First-principles data

fcc Cu(110)/cubic BAs(110) stack, lattice match 3 by r2SCAN+rVV10 => shortest distance across 2.02 Å, interface dipole -0.513 eV